Computed values

| Crystal | Symmetry | System | Functional | Result |
|---|---|---|---|---|
| TiPdSi2 | P4/mmm | - | GGA-PBE | density 6.092 g/cm³; mean distance to the nearest neighbour 2.682 Å; lattice constant a 4.020 Å; lattice constant c 3.550 Å; mean distance from the Pd site to its 12 nearest neighbours 2.735 Å |
| cubic AgSn₃ | Pm3̄m, No. 221 | [001], [110] shear strain component = +3% | GGA-PBE | mean distance to the nearest neighbour 3.267 Å; shortest distance from Sn to its first shell of neighbours 3.267 Å; longest distance from Sn to its first shell of neighbours 3.337 Å |